According to r2SCAN+U, Co2Li6O7 [P-1, No. 2] has a mean atomic volume of 8.4 Å3/atom.

At the r2SCAN meta-GGA level, CoFeMn2N4 [I-4, No. 82] shows a mean atomic volume of 10.5 Å3/atom.

At the r2SCAN meta-GGA level, Ba2InMg3 [R-3m, No. 166] shows a mean atomic volume of 32.7 Å3/atom.

At the r2SCAN meta-GGA level, Al5GaTi4 [P4/m, No. 83] shows a mean atomic volume of 15.9 Å3/atom.

According to r2SCAN meta-GGA, Co3GeSc2 [P6_3/mmc, No. 194] has a mean atomic volume of 14.4 Å3/atom.

According to r2SCAN+rVV10, La2SSb [P-3m1, No. 164] has a mean atomic volume of 29.8 Å3/atom.

At the r2SCAN+rVV10 level, AgBaS5 [C2/c, No. 15] shows a mean atomic volume of 24.2 Å3/atom.

At the r2SCAN meta-GGA level, Y3Mg3CuAgZn [P-6] shows a mean atomic volume of 22.5 Å3/atom.

At the r2SCAN meta-GGA level, Au2Zn2Sn [I4/mmm] shows a mean atomic volume of 18.7 Å3/atom.

According to r2SCAN meta-GGA, Rh2Sb2Sr [P4/nmm, No. 129] has a mean atomic volume of 22.1 Å3/atom.

According to r2SCAN meta-GGA, CrFe4Rh [F-43m, No. 216] has a mean atomic volume of 12.7 Å3/atom.

According to r2SCAN meta-GGA, Ba2Ga6NiRh [R-3m, No. 166] has a mean atomic volume of 21.4 Å3/atom.

According to r2SCAN meta-GGA, SSe2SiY4 [P2/m, No. 10] has a mean atomic volume of 23.7 Å3/atom.

At the r2SCAN+U level, Cu2I8NaU [P-1, No. 2] shows a mean atomic volume of 39.4 Å3/atom.

According to r2SCAN meta-GGA, AuMgO2 [Cmmm, No. 65] has a mean atomic volume of 12.0 Å3/atom.

At the r2SCAN meta-GGA level, Ir4Sc3Ti [P4/mmm, No. 123] shows a mean atomic volume of 16.2 Å3/atom.